According to MACE-MPA-0 (machine-learned potential), ScInW2O8 in P-3m1 has a frequency of the lowest Γ-point optical mode (negative values denote imaginary frequencies) of -44.57 cm-1.
At the PBEsol level, CaMo2O5 in P21/m ((100) in-plane biaxial strain of +1.5%) (remark: doubtful: it relaxed to a cell whose proportions differ from the given one's by over 8%) shows a frequency of the lowest Γ-point optical mode (negative values denote imaginary frequencies) of 50.04 cm-1.
At the PET-MAD-S 1.6 (machine-learned potential) level, Cs3KAu4 in Pm-3m shows a frequency of the lowest Γ-point optical mode (negative values denote imaginary frequencies) of 18.53 cm-1.
According to PET-OMAD-S+D3(BJ) (machine-learned potential), In2Ga4NP4As in P1 ((100) in-plane biaxial strain of -0.5%) has a frequency of the lowest Γ-point optical mode (negative values denote imaginary frequencies) of 53.79 cm-1.